r2SCAN+rVV10 predicts that CdCl2·H2O in Cmcm has a hole effective mass along a of 1.6 m₀, a hole mass along the b-axis of 2.6 m₀ and a hole effective mass along c of 3.3 m₀.